| Formula | Symmetry | Case | Functional | Remark | Result |
|---|---|---|---|---|---|
| BiSbSeTe2 | - | neutral Te-on-Se antisite in a sheet, 35-atom cell, from the pure elements | DFT (PBEsol) | doubtful: it includes the strain energy of another functional's geometry | formation energy 0.6 eV |
| Fe3Co | Cmmm | (010) surface, 6.0 Å film | DFT (PBEsol) | - | magnetic moment 2.4 μB per atom |
| Ti3Co2NiSi3 | Amm2 | Hf substituting for Ti (15-fold site), 1 in 12 | DFT (PBE) | - | substitution energy 0.1 eV |
| Sr2FeO4 | I4/mmm | - | DFT (PBE) | doubtful | density of states within about 0.2 eV of the Fermi level 0.284 states/eV per atom; spin polarisation near the Fermi level -50.19 % |
| InAlCTe | R3m, rhombohedral | - | WC | - | density of states within about 0.4 eV of the Fermi level 0.309 states/eV per atom |
| TaMoS2Se2 | P3m1 | Bi substituting for Se (next to 3 Mo), 1 in 8 | optB88-vdW | doubtful: it includes the strain energy of another functional's geometry | substitution energy 2.1 eV |
| (010) orthorhombic lithium thiogallate surface | - | 15.8 Å slab | PBE0@PBE | - | ionization energy 7.5 eV |
| ordered Ta0.5Nb0.5Bi | Pc, monoclinic | - | WC | doubtful: it includes the strain energy of another functional's geometry | energy of mixing from NbBi and TaBi in the I41md structure -2.629 meV/atom |
| RuB2 | Pmmn | - | BLYP | doubtful: it includes the strain energy of another functional's geometry | formation energy -0.2 eV per atom |
| (010) WMo2 surface | Fmmm, orthorhombic | 6.7 Å slab | DFT (PBEsol) | - | density of states within about 0.2 eV of the Fermi level 0.901 states/eV per atom |
| Zr2CN | P4/mmm, tetragonal | neutral C-on-N antisite, 32-site supercell | DFT (PBE) | - | density of states within about 0.4 eV of the Fermi level 0.218 states/eV per atom |
| ordered AlP0.5As0.5 | Pm, monoclinic | Te replacing As (site 2 of 3), 1 in every 6 substituted | SCAN | doubtful: it includes the strain energy of another functional's geometry | substitution energy 1.5 eV |
| SiGe | Imm2 | (010) surface, 5.9 Å film, hydrogen-capped | DFT (PBEsol) | - | electron affinity 3.3 eV |
| GeAsSe | Pnna, orthorhombic | - | revPBE+D3(BJ) | - | calculated smallest direct gap 1.332 eV |
| InAl5N6 | P3m1, trigonal | C replacing N (site 4 of 6), 1 in every 24 substituted | DFT (PBEsol) | doubtful: the moment doesn't fit the electron count, so bands are partly filled on this k-mesh | calculated widest gap near the Fermi level 1.427 eV; calculated gap between filled and empty levels 0.000 eV |
| (110) YVRu2 surface | P4/mmm, tetragonal | 4.4 Å slab | DFT (PBEsol) | - | work function 3.7 eV |
| TiNbSi4 | Amm2, orthorhombic | neutral vacant Si site (site 3 of 4), 30-atom simulation cell, with respect to the elemental phases | PW91 | doubtful: it includes the strain energy of another functional's geometry | formation energy 0.3 eV |
| AgCuAl | Imm2, orthorhombic | neutral Al-on-Cu antisite, 27-atom simulation cell, with respect to the elemental phases | DFT (PBEsol) | - | formation energy 0.4 eV |
| (11-20) ordered Sn0.8Ge0.2Se0.2Te0.8 surface | R3m, rhombohedral | 6.6 Å slab | DFT-LDA | - | electron affinity 4.4 eV |
| ordered Ga0.2Al0.8P | I-4m2, tetragonal | - | MACE-MPA-0 (machine-learned potential) | - | elastic constant C44 60.44 GPa; Poisson's ratio (Hill average) 0.296; Vickers hardness (empirical estimate) 6.596 GPa; longitudinal speed of sound in a polycrystal 7.525 km/s; transverse speed of sound in a polycrystal 4.050 km/s; elastic Debye temperature 490.0 K |
| CdCl2 (cadmium chloride) | - | nanosheet, in-plane strain εxx = εyy = +0.8% | HSEsol | - | ionization energy 9.0 eV |
| (100) GaAl2NP2 surface | I-4m2, tetragonal | 7.3 Å slab | DFT-LDA | doubtful: it includes the strain energy of another functional's geometry | surface energy 1.0 J/m² |
| LuAlGa2O6 | Cm, monoclinic | - | DFT (PBEsol) | - | formation energy -2.6 eV per atom |
| Ti2Ag | I4/mmm, tetragonal | - | DFT-LDA | - | density of states within about 0.2 eV of the Fermi level 0.740 states/eV per atom; mean Fermi velocity 3.294 10⁵ m/s |